C40 TiSi2 (space group P6222), Ta substituting for Ti, 11.1% Ta by r²SCAN -> DOS within ~0.4 eV of E$_{F}$ 0.354 states/eV per atom
V2RhC (space group P63/mmc) by PET-OMat-S (machine-learned potential) -> lowest optical-branch frequency at the BZ center (negative for an imaginary mode) 69.67 cm-1